| compound | method | formation energy [eV/atom] |
|---|---|---|
| scheelite-type KOsO4 | HSE06 | -1.2 |